Simulation summary

## Ni substituting for Si at the (110) twin boundary in MnP-type NiSi, one antisite atom per 0.68 nm²
DFT-PBEsol results
remark: not checked against measurements
min E_seg vs. substitutional solute in bulk NiSi (E_seg < 0: segregation favored): -1.01 eV